Calculated properties

## HfMoZr4N6 in Pm
MACE-MPA-0 (machine-learned potential) results
remark: doubtful: the cell and its end members may not have kept one structure
energy of mixing from HfZr2N3 and MoZr2N3 in the P21/m structure: -3.529 meV/atom